Calculated properties

Within DFT-HSE06, O_i in low-density a-InGaZnO4 (ρ = 5.24 g/cm³) (where the defect of charge 0 is a peroxide species, each O coordinated to Ga and Zn, the first at 1.89 and 2.11 Å, the second at 1.93 and 2.18 Å, respectively) (remark: a learned potential made the glass; not checked against measurements, and a related check on crystals missed; the RPA puts such levels lower in energy; one site in one model) is found to have an Ec − ε(0/2-) of 1.09 eV.

the decomposition COH* → CO* + H* over MnP-structured RhSi (011), Si termination, axes b < a < c was studied in RPBE//rev-vdW-DF2, where its forward activation barrier from the adsorbed reactant equals 0.46 eV.

Within DFT-HSE06, the nitrogen–vacancy complex (N_O–V_O) in monoclinic hafnium oxide (global-minimum configuration found for each charge state) (remark: not checked against measurements) is found to have a relaxation volume ΔV_rel of the 0 charge state of -0.2 Å³.

Within HSE06 on r²SCAN geometries, an O atom (bonded to 3 Zn; 2.81 Å from the defect) at an O vacancy holding one H (charge -1; as H on metal; the missing O was bonded to 1 Ga and 3 Zn; nearest metals Zn at 1.5 Å, Zn at 1.6 Å, Zn at 1.8 Å, Zn at 2.0 Å and Zn at 3.3 Å) in amorphous Ga-Zn oxide (Ga:Zn = 1:2) (remark: such values missed their lab check; a learned potential made the glass; metals trap two of the electrons, and in HSE06 such forms are almost never as stable as charge +1) is found to have a C_Q (e²qQ/h) of ¹⁷O of 4.51 MHz.

Within ωB97M-V//ωB97X-D3(BJ), gaseous LaHEt2 (name: diethylhydridolanthanum) is found to have a La 6s weight in the excess-electron MO of the relaxed anion of 34 %, a La 5d weight in the excess-electron MO of the relaxed anion of 30 %, a contribution from outside the free atoms' occupied shells to the extra electron's orbital in the optimised anion of 30 % and a root-mean-square orbital radius r_rms of the excess electron (relaxed anion) of 3.0 Å.

the aqueous scission of the gallium–nitrogen bond in Ga(OH)2(H2O)-NHGa(OH)2(H2O) (a molecular model for GaN) by HF in the presence of H3O⁺ (3 additional explicit water molecules, 1 M preassociated etchant, incoming ligand binds to the metal first) was studied in ωB97M-V/SMD//B3LYP-D4 (remark: this method missed its lab check; includes the metal's uptake of water; the metal may hold too few waters; forms with a further bridge, which can be much lower, were left out), where its Gibbs free energy of the reactant complex relative to the separated reactants at 25 °C equals -35.3 kJ mol⁻¹, its first transition-state free energy referenced to the reactants at infinite separation (gallium–fluorine bond formation, 25 °C) equals -11.1 kJ mol⁻¹, its free energy at 25 °C of the intermediate with the bond unbroken and a new non-aqua ligand on the metal centre, relative to the isolated reactants equals -63.4 kJ mol⁻¹, its relative free energy of TS2 at 25 °C (Ga-N cleavage, separated reactants taken as zero) equals 13.9 kJ mol⁻¹ and its relative Gibbs energy of the post-reaction complex (25 °C, separated reactants as zero) equals -74.3 kJ mol⁻¹.

Within RPBE//r²SCAN+rVV10, a full inhibitor layer of C6H6 (bound by C6H6 → C6H6*) on clean Ru(0001) surface (1.57 nm² surface unit cell, packing density 2.5 molecules/nm²) (remark: r2SCAN+rVV10 missed its lab check on layers' densities and losses) is found to have an average energy change of the reaction per molecule of -0.12 eV and a reaction energy of putting back the most weakly held molecule of 0.53 eV.

Within ωB97X-D3(BJ), gaseous InPhCl2⁺ (doublet, cation of: dichloro(phenyl)indium) is found to have a zero-point vibrational energy (ZPVE) of 2.446 eV.

an O vacancy next to 2 N incorporated in place of 2 O near the interface of an amorphous SiO2 film on amorphous InGaZnO4 in model 2 (3.2 Å deep in a-InGaZnO4, measured from interface 1) was studied in DFT-HSE06 (remark: one site in one model; the defect moves or rebonds away from this site), where its total spin magnetic moment (q = +4) equals 0.00 μ_B.

Within DFT-HSE06, As on Zn's site in wurtzite ZnO (P63mc) (in its lowest form at each charge) (remark: not checked against measurements) is found to have a lowest principal value of the force dipole tensor at defect charge q = +1, Fermi level at the top of the valence band (positive when it dilates the crystal) of 5.0 eV, a median eigenvalue of Pij for q = +1 and EF = Ev (positive = lattice expansion) of 5.0 eV and a largest principal value of the elastic dipole tensor in charge state +1 with the Fermi level at the VBM (positive for lattice expansion) of 10.2 eV.

the reaction RhCl(CO)2* + Si* → Rh(CO)2* + SiCl* on Rh(111) precovered with 9.9 Si per nm² (1.01 nm² cell) was studied in harmonic transition-state theory on r²SCAN+rVV10//rev-vdW-DF2 (remark: the same calculation in rev-vdW-DF2 missed its lab check on clean surfaces' barriers; a pose with a barely broken bond is lower; an adsorbed state may be short-lived; it may split as it lands; the surface itself rearranges; the path may rise further; only an estimate, as no saddle converged; the slab's lower magnetic state isn't used; may be too fast, as any rise to the separated fragments isn't counted), where its log10 of the forward rate constant in s⁻¹ at 200 °C, per site at unit coverages equals 11.3, its log10 of the forward rate constant in s⁻¹ at 300 °C, per site at unit coverages equals 11.8 and its log10 of the forward rate constant in s⁻¹ at 400 °C, per site at unit coverages equals 12.2.

Within DD-PBE0 on HSE06 geometries, a vacancy of Ge next to a vacancy of Si in zinc-blende SiGe (F-43m) (an ordered alloy, charge -1, spin 1/2, about C1 symmetry, nucleus: Si with 3 Ge at 2.41 to 2.50 Å, 4.42 Å from the atom with the most spin) (remark: the ground state is unsure; sensitive to the k-mesh; rough, as it's sensitive to the k-mesh; the isotropic part lacks core polarization) is found to have a ²⁹Si isotropic hf coupling (Axx + Ayy + Azz)/3 of -87.5 MHz and a silicon-29 dipolar hyperfine coupling constant (A∥ − A_iso)/2 of -4.39 MHz.

An O atom (bonded to 1 In, 1 Ga and 1 Zn at 1.81 to 2.14 Å) in amorphous In-Ga-Zn oxide (In:Ga:Zn = 4:2:3) (defect-free, quenched sample 4) was studied in r²SCAN with semicore states (remark: such values missed their lab check; a learned potential made the glass), where its C_Q (e²qQ/h) of ¹⁷O equals 4.44 MHz.

The reaction O-H* + Ru(EtCp)2 → O-Ru(EtCp)* + EtCpH (Ru(EtCp)2 = bis(ethylcyclopentadienyl)ruthenium) at a full inhibitor layer of butanoic acid (bound by nPrCOOH + OH* → C4H7O2* + H2O; 3.4 per nm²), less one molecule per cell, on amorphous SiO2 surface bearing 4.1 OH groups per nm² (surface cell area 1.45 nm², p = 10 Pa) was studied in transition-state theory on HSE06-D3(BJ)//r²SCAN+rVV10 (remark: not checked against measurements; one patch of a glass that a learned potential made; the separated products may be too high; the slab has a lower form; with estimated vibrations), where its Arrhenius activation energy of the gaseous product's desorption step, 250 °C equals 0.79 eV and its log10 of the first-order rate constant for desorption of the gaseous product in s⁻¹ at 250 °C equals 10.1.

gaseous SiMe(OH)2 (name: dihydroxo(methyl)silicon) was studied in ωB97M-V without VV10//ωB97X-D3(BJ), where its electric dipole moment equals 1.38 D.

The etch step (*Ge)2(*SiH)SiH + H2O2(g) → (*Ge)(*SiH)SiH(OH) + *Ge(OH) (H2O2 breaking the Si-Ge back bond; Ge in place of two of the site's Si neighbours) on (2×1)-reconstructed Si(100) carrying one H on every dimer atom (cell area 1.18 nm²) was studied in HSE06-D3(BJ)//r²SCAN+rVV10 with a CCSD(T) cluster correction (remark: not checked against measurements), where its adsorption energy before reaction (negative if bound) equals -0.25 eV and its reaction energy referenced to the separated reactants equals -3.43 eV.

Within DFT-HSE06, Li and Si co-doped wurtzite GaN (12.5% and 25% of cation sites, respectively) (fully relaxed, single Ga30Si12Li6N48 SQS) (remark: not checked against measurements) is found to have a lattice parameter a of 3.121 Å and a c-axis lattice parameter of 5.070 Å.

Al8Mo3 (C2/m, No. 12) (0.2 at% Mo above stoichiometry, axes chosen so that β = 101°) was studied in RPBE + dilute-defect thermodynamics (remark: the same calculation in r2SCAN missed its lab check on diffusion in compounds), where its Q_eff for Al vacancy-mediated diffusion, ∥ b, 300 °C (E_f + Em) equals 2.15 eV and its sum of effective formation and migration energies for Al interstitial diffusion along b at 300 °C equals 4.16 eV.

the reaction W(N(CH3)2)* → W(CH3NCH2)* + H* on Si-terminated tetragonal WSi2(112) was studied in optB88-vdW//rev-vdW-DF2 (remark: the same calculation in rev-vdW-DF2 missed its lab check; the barrier may be too low, as DFT didn't follow the whole path), where its forward activation barrier from the adsorbed reactant equals 0.98 eV.

an intact O2 molecule in the interstitial space of amorphous In–Ga–Zn oxide (In/Ga/Zn = 1/1/2) (average over void-adjacent sites, EF = EC, referenced to gas-phase O2) was studied in DFT-r2SCAN (remark: a learned potential made the glass; not checked against measurements, and a related check on crystals missed; without dispersion), where its defect formation energy E^f[X^q] for q = 0 equals 0.55 eV, its defect formation energy E^f[X^q] for q = -1 equals 0.21 eV and its defect formation energy E^f[X^q] for q = -2 equals -0.14 eV.

Within HSE06+D3(BJ)//r²SCAN+rVV10, W_4/α-Al2O3(0001) (fluorinated surface, 15.3 bridging F nm⁻²) (most stable configuration found, no reaction with the surface) (remark: the same calculation in r2SCAN+rVV10 missed its lab check) is found to have an Eb/n relative to isolated adatoms (positive = attractive) of 2.94 eV, an Eb/n relative to isolated gas-phase atoms (positive = bound) of 3.27 eV and an E_2 + E_2 − EN (adsorbed clusters, N the total number of atoms) of 5.06 eV.

Within r²SCAN+rVV10, ferroelectric t-BaTiO3(001) (P4mm) between (001)-oriented vanadium plates with no voltage across them (17 cation planes thick, ending in BaO, bcc V strained to fit the film, abrupt single-domain model, polarity named as it started, planes counted from the interface that the polarization points away from) (remark: not checked against measurements; the electrode is strained by up to 5.9%; the film lost most of its polarization as it relaxed) is found to have an out-of-plane polar cation–anion displacement in cation layer 1 of 0.51 Å, an out-of-plane polar cation–anion displacement in cation layer 2 of 0.22 Å, an out-of-plane polar cation–anion displacement in cation layer 3 of 0.18 Å, an out-of-plane polar cation–anion displacement in cation layer 4 of 0.17 Å, an out-of-plane polar cation–anion displacement in cation layer 5 of 0.13 Å and an out-of-plane polar cation–anion displacement in cation layer 6 of 0.13 Å.

Within r²SCAN + Boltzmann transport with a constant mean free path, NbRu (P4/mmm) (r2SCAN structure) (remark: this method missed its lab check; the lattice has imaginary phonons at 295 K in one or more functionals; the mean Hall coefficient's sign depends on the scattering that is assumed) is found to have a weak-field ordinary Hall coefficient at 295 K with the magnetic field along the a axis of -0.423 ×10⁻¹⁰ m³/C, a low-field ordinary Hall coefficient RH at 295 K for B ∥ c of -0.551 ×10⁻¹⁰ m³/C and a directionally averaged low-field Hall coefficient R0 at T = 295 K of -0.465 ×10⁻¹⁰ m³/C.

Within scalar-relativistic Hartree-Fock, an isolated pair of neutral Au and Pb atoms (lowest electronic state found, relative to the separate atoms) (remark: not checked against measurements) is found to have an E_int at R = 1 Å of 407.7 eV and an E_int at R = 1.1 Å of 263.8 eV.